HSE06 on r²SCAN geometries run on interstitial metal atom, Cd, in organosilicate low-k dielectric (SiCOH) with [CH3]/[Si] = 2/3, charge q = +2, EF − E_VBM = Eg/2, mean of the per-cell minimum-energy sites (remark: not checked against measurements; the glass is a bond-switching model) finished: solution energy relative to a free cadmium atom = 2.34 eV
RPBE on r²SCAN geometries run on W (Im-3m), Ag on W's site (remark: not checked against measurements) finished: solution energy of Ag relative to bulk Ag = 2.46 eV
RPBE on rescaled r²SCAN geometries run on niobium trialuminide (I4/mmm), H_i defect, ground-state configuration, H adjacent to 1 Nb and 4 Al, H2 gas as the H reservoir (remark: not checked against measurements) finished: solution energy without ZPE correction = 0.64 eV, heat of solution with the ZPE correction calculated in r2SCAN = 0.69 eV
PBEsol on r²SCAN geometries run on calcium interstitial in amorphous SiBCN with 8% hydrogen, charge 0 e, most stable site in each amorphous cell, cell-averaged (remark: not checked against measurements; the glass is a bond-switching model; the guest binds to a flaw of the glass in some cells; the glass settled further in some cells) finished: solution energy relative to bulk Ca = -3.25 eV, solution energy relative to a free calcium atom = -5.36 eV
RPBE on r²SCAN geometries run on ZrN (Fm-3m), Zn on Zr's site, rich limits set by the pure elements or spontaneous vacancies, ignoring other compounds (remark: not checked against measurements) finished: solution energy of Zn under Zr-rich conditions, relative to bulk Zn = 3.19 eV, solution energy of Zn under N-rich conditions, relative to bulk Zn = 1.22 eV
DD-PBE0 on r²SCAN geometries run on an extra Sn atom in amorphous SiOₓ with x = 1.5, charge +1, Fermi level at mid-gap, mean over cells' lowest sites (remark: not checked against measurements; the glass is a bond-switching model) finished: solution energy relative to a free tin atom = -0.20 eV
DFT-r2SCAN run on titanium disilicide (Fddd), Li_Si defect (remark: not checked against measurements) finished: solution energy of Li relative to bulk Li and bulk Si = 1.51 eV
RPBE on r²SCAN geometries run on interstitial Al in amorphous TaN, optimized from starting points in the largest free-volume pockets, avg. over sites (remark: not checked against measurements; a learned potential made the glass) finished: solution energy relative to bulk Al = 0.73 eV